Task: estimate the PBE+D3(BJ) result for SnGe3O8 in Immm (+0.8% uniaxial strain along [010]).
Answer: electron effective mass 0.20 m_e

Task: estimate the GGA-PBE result for a 2D slab of GeSSe (cell parameters taken from SnSSe) (remark: doubtful).
Answer: electron effective mass 0.33 m_e

Q: What does GGA-PBE give for In$_2$AlN$_3$ in P$\bar{3}$m1, No. 164 (+2.4% strain along [11$\bar{2}$0], no Poisson relaxation)?
A: The electron effective mass is 0.12 m_e.

Task: estimate the PBEsol+D3(BJ) result for Ga$_2$TeSe in P$\bar{6}$m2, No. 187 (remark: doubtful: the gap is so narrow that the bands may be inverted).
Answer: electron effective mass 0.06 m_e

Task: estimate the LDA result for KBiZr$_2$O$_6$ in Fm$\bar{3}$m, No. 225 (remark: doubtful).
Answer: electron effective mass 0.25 m_e

Task: estimate the GGA-PBE result for PbSi6C7 in I-4m2.
Answer: electron effective mass 0.33 m_e

Q: What does rSCAN give for Cd$_4$HgSe$_5$ in I$\bar{4}$m2, No. 119?
A: The electron effective mass is 0.06 m_e.

Task: estimate the RPBE result for GeSi$_2$N$_4$ in Pm, No. 6.
Answer: electron effective mass 0.40 m_e

Q: What does r²SCAN give for ZrWO$_5$ in I4mm, No. 107?
A: The electron effective mass is 0.46 m_e.

Task: estimate the GFN1-xTB (tight binding) result for W3MoSe8 in Pmm2.
Answer: electron effective mass 0.68 m_e

Task: estimate the GGA-PBE result for Ag$_5$PS$_4$Cl$_2$ in Amm2, No. 38 (under biaxial strain of +0.8% in the (010) plane).
Answer: electron effective mass 0.24 m_e

Task: estimate the r²SCAN result for demicheleite-(Cl) (BiSCl) in Pnma (-0.5% biaxial strain in the (001) plane).
Answer: electron effective mass 0.63 m_e

Q: What does vdW-DF-cx give for YScIn$_2$N$_4$ in Cm, No. 8?
A: The electron effective mass is 0.15 m_e.

Q: What does GGA-PBE give for HfSiO$_4$ in Cmmm, No. 65 (external pressure of 6 GPa)?
A: The electron effective mass is 0.53 m_e.

Q: What does GGA-PBE give for SnGeHf$_2$O$_8$ in Cmm2, No. 35?
A: The electron effective mass is 0.40 m_e.

Task: estimate the GGA-PBEsol result for GeSiO$_4$ in Cm, No. 8 (under biaxial strain of -1% in the (100) plane).
Answer: electron effective mass 0.65 m_e

Task: estimate the GGA-PBEsol result for SnGe$_2$Si$_3$N$_8$ in Pm, No. 6.
Answer: electron effective mass 0.37 m_e

Task: estimate the r²SCAN result for a sheet of Mo2S3Se.
Answer: electron effective mass 0.45 m_e

Q: What does r²SCAN give for Cd$_4$Se$_2$STe in Pmm2, No. 25 (+3% strain along [100], no Poisson relaxation)?
A: The electron effective mass is 0.10 m_e.

Task: estimate the r²SCAN result for tetragonal chalcocite (Cu$_2$S).
Answer: electron effective mass 0.28 m_e

Task: estimate the GGA-PBE result for YScTa2O8 in P2 (remark: doubtful).
Answer: electron effective mass 1.85 m_e

Q: What does GGA-PBE give for PbSi$_2$N$_4$ in Cc, No. 9?
A: The electron effective mass is 0.23 m_e.

Task: estimate the LDA result for CuScS2 in I-42d.
Answer: electron effective mass 1.01 m_e

Task: estimate the rSCAN result for HfSn$_2$SiO$_8$ in Pmmm, No. 47 (under biaxial strain of -1% in the (001) plane).
Answer: electron effective mass 0.33 m_e